DFT results

When a neutral native Ag interstitial in Ca₂Ag₃AlSn₄ (P4̄m2, tetragonal) (30-atom cell) is calculated with optB88-vdW, the density of states N(E) averaged over approximately EF ± 0.4 eV is 0.231 states/eV per atom.

We ran optB88-vdW on Ta₄GaSe₄S₄ (F4̄3m, cubic) and found that its density of states N(E) averaged over approximately EF ± 0.4 eV is 0.560 states/eV per atom.